Simulation summary

At the r²SCAN+rVV10 level, the (103) facet of ZnPbAg2S4 (#82) shows a surface energy of 0.5 J/m^2. According to the study of a defect in HSE06 (with r²SCAN's lattice and size correction), an O vacancy in Ge7SiO16 (#47) has a donor ionisation energy EC − ED calculated with HSE06 of 1.61 eV and a HSE06-calculated depth of the deepest anion vacancy defect level, measured from the nearer of the VBM and CBM of 1.61 eV. According to DFT-r2SCAN, Tc4ZrGe2 (#65) has a net magnetic moment μ of 0.0 μB/atom. According to r²SCAN+rVV10, SrCaO4 (#141) has a mass density of 4.16 g/cm³, an energy relative to competing phases of 69 meV/atom and an energy of cohesion of 4.70 eV/atom. According to DFT-r2SCAN, the (10-14) facet of VLiO2 (#194) has a surface energy of 2.1 J/m^2. At the DFT-r2SCAN level, Na2Ba2O6 (#12) shows a mass density of 4.53 g/cm³, an energy relative to competing phases of 14 meV/atom and an energy of cohesion of 4.04 eV/atom. At the DFT-r2SCAN level, Ni12Ho2As7 (#174) shows a ΔEf of -0.6 eV/atom. At the DFT-r2SCAN level, the (01-1) facet of Ta3AuBi11LaO28 (#1) shows a surface energy of 0.6 J/m^2. According to DFT-r2SCAN, Ta6B4C5 (C2/m) has a ΔEf of -0.5 eV/atom. According to DFT-r2SCAN, the (001) facet of ThNTe (#129) has a surface energy of 0.0 J/m^2. At the DFT-HSE06 level, CsTaTeO6 (Imma) shows a calculated electronic band gap of 4.2 eV. At the DFT-r2SCAN level, Mn5Fe2Co12 (R3) shows a net magnetic moment μ of 2.3 μB/atom.